Calculated properties

Compound & Case & Method & Remark & d_TS(C-O), breaking bond [angstrom] & Magnitude of the imaginary frequency at the transition state in the rigid-slab approximation [cm-1] & q_ads(TS), net Bader charge [e] & ΔZPE‡ (forward) [eV] \\
\hline
dissociation of adsorbed CH3OH into adsorbed CH3 and adsorbed OH on Ru(10-15) bearing 1.8 acetylacetonate ligands per nm² & 1.69 nm² cell, acac: acetylacetonate & rev-vdW-DF2 & the barrier may be too high, as the path starts above the reactants' lowest state & 1.94 & 576 & -0.18 & -0.13 \\